| crystal | space group | theory | result |
|---|---|---|---|
| Zn3Se2O | #36 | LDA | harmonic average of the effective mass of holes over crystal directions 0.819 m₀ |
| Zn2Sb2O7 | #12 | PBEsol | harmonic average of the effective mass of holes over crystal directions 2.675 m₀; isotropic shear modulus μ (Hill approximation) 25.85 GPa; Young's modulus E in the Hill approximation 69.59 GPa; Poisson's ratio (Voigt–Reuss–Hill average) 0.346; isotropic aggregate VP 4.633 km/s |